## 4H-SiC [P6₃mc, #186], O–vacancy defect pair (O_C–V_C), 4H phase, 0 charge state, occupying two C sites, one coordinated by 4 Si at 1.89 Å and the other by 4 Si at 1.88–1.90 Å
DFT (r2SCAN) results
remark: the vacancy's electrons may be shared out unevenly
Bader charge on a single C atom at 3.7 Å from the defect centre: -2.74 e
average net Bader charge of 2 carbon atoms at a distance of 4.0 Å from the defect centre: -2.71 e
Bader charge on a single C atom at 4.1 Å from the defect centre: -2.68 e
average net Bader charge of 2 carbon atoms at a distance of 4.3 Å from the defect centre: -2.74 e
Bader charge on a single C atom at 4.7 Å from the defect centre: -2.71 e

## polar orthorhombic (Pca21) Hf0.5Zr0.5O2 with Eu on 18.8% of the cation sites and compensating vacancies on 4.69% of the O sites, stress-free, one quasi-random Hf13Zr13Eu6O61 cell
r2SCAN+rVV10 results
remark: not checked against measurements; the polar phase is strongly distorted; a more distorted form of the stress-free polar phase is lower; 4f levels left out
theoretical electronic band gap (counting any defect levels): 4.22 eV

## aqueous conversion of [Co(H2PO4)(H2O)5]⁺ (octahedral, quartet, ligand bound by 1 phosphoryl O, protonated at phosphoryl O ×2) to [Co(H2PO4)(H2O)4]⁺ (trigonal bipyramidal, quartet, ligand bound by 1 phosphoryl O, protonated at phosphoryl O ×2), balanced by liquid water; ligand, in any protonation state: phosphate
r2SCAN-D4/SMD//B3LYP-D4 with no outer waters results
remark: not checked against measurements
standard-state Gibbs free energy change (25 °C): 23.3 kJ/mol

## a-Ta₂O₅ (4.7 OH/nm²) after the reaction O-H* + Ru(tmm)(CO)₃ → O-Ru(CO)₃(tmm·H)*, reaction Ru(CO)3(tmm·H)* + H2 → Ru(CO)2(tmm·H)(H2)* + CO, 1.27 nm² periodic slab model
r2SCAN+rVV10 results
remark: not checked against measurements; a lower path may exist; one patch of a glass that a learned potential made; the slab has a lower form
activation barrier from the adsorbed state: 1.35 eV
TS energy relative to separated reactants: 1.05 eV

## amorphous HfSiO4, one triplet O2 molecule, at one cell's lowest site, centred 2.65 Å from the nearest atom of the undisturbed glass, closest contact O to O 2.74 Å, at rest
r2SCAN+rVV10 results
remark: a learned potential made the glass; the search can miss sites where the gas takes an electron or reacts
harmonic vibrational frequency of the guest's highest mode with the glass atoms frozen: 1640 cm⁻¹
harmonic wavenumber ν̃ of the 2nd highest guest mode in a rigid glass matrix: 170 cm⁻¹
3rd highest harmonic frequency from the guest-only partial Hessian: 170 cm⁻¹
harmonic wavenumber ν̃ of the 4th highest guest mode in a rigid glass matrix: 130 cm⁻¹
harmonic wavenumber ν̃ of the 5th highest guest mode in a rigid glass matrix: 100 cm⁻¹
harmonic wavenumber ν̃ of the 6th highest guest mode in a rigid glass matrix: 70 cm⁻¹

## α-AlF₃(01-12) with an added AlF₃ monomer, reaction Al(Me2amd)2* + F* + H(Me2amd)(g) → Al(Me2amd)3* + HF(g) (Me2amd = N,N'-dimethylacetamidinate) at the added Al atom (originally bonded to 5 F), in-plane supercell area: 1.92 nm2
rev-vdW-DF2//r2SCAN+rVV10 results
remark: not checked against measurements; a state may be metastable
energy of reaction for ligand uptake: 1.04 eV

## the reaction HCl* → Cl* + H* on Si-terminated tetragonal MoSi2(112) precovered with 8.1 Cl per nm², 1.24 nm² cell
harmonic transition-state theory on r2SCAN+rVV10//rev-vdW-DF2 results
remark: the same calculation in rev-vdW-DF2 missed its lab check on clean surfaces' barriers; the layer has a lower arrangement that the search missed; the surface itself rearranges; counts from the reactant's rearranged layer; the top may be too high, as its layer is in a higher form than the reactant's; may include a further rebuilding of the surface
decadic logarithm of the reactive sticking coefficient at 300 °C in the absence of blocking by the layer: -6.7

## bixbyite In2O3 [Ia-3], Be on In's site, on the In site with 6 O neighbours at a mean 2.19 Å, net spin 1 μB at charge 0 and 0 μB at charge -1
r2SCAN + one-dimensional multiphonon theory with HSE06 coupling results
remark: the same atoms are lower as another defect; the host also self-traps holes; from an extrapolated curve; near or past the s-wave limit, so it only shows fast capture; such values missed their lab check badly, and real capture can be far faster
σp(T = 300 K) for direct multiphonon capture of a hole at a defect of charge -1: 1.5e-13 cm²

## bare C54-phase TiSi₂(001), MoCl5 adsorbed on a full inhibitor layer of acetylacetone (enol) (bound by Hacac → C5H7O2* + H*; 2.6 per nm²), 1.57 nm² periodic slab model
r2SCAN+rVV10 results
remark: the adsorbed precursor is ionized, so this holds only at about one per cell; the slab has a lower form
shortest distance from the molecule's Mo to an inhibitor's H: 3.01 angstrom
precursor Mo height above the top non-hydrogen atom of the undisturbed layer: 1.6 angstrom
net Bader charge on the adsorbed molecule: -0.91 e

## one Li interstitial in hydrogenated amorphous silicon carbide, a-SiC:H, at 42% H, q = +1 e, averaged over the simulation cells
HSE06 on r2SCAN geometries results
remark: not checked against measurements; the glass is a bond-switching model
diffusion barrier for 10 Å of travel starting at the global-minimum site: 0.57 eV

## Ca and Si co-doped wurtzite AlN (8.33% and 8.33% of cation sites, respectively), (0001) film, εxx = εyy = -1%, single SQS cell (Al₄₀Ca₄Si₄N₄₈)
r2SCAN+rVV10 results
remark: this method missed its lab check
thickness-extensional coupling factor squared, k_t²: 5.4 %

## W(110) bearing 3.5 terrace F per nm², etch step *WO + *F → WOF(g) (the W is an adatom, and takes F from the terrace), in-plane supercell area: 1.13 nm2
r2SCAN+rVV10 results
remark: not checked against measurements; a higher saddle may lie on the way; the open-shell product is less sure; the saddle may be that of another motion
maximum energy climb along the path through desorption, from any state to a later one: 6.46 eV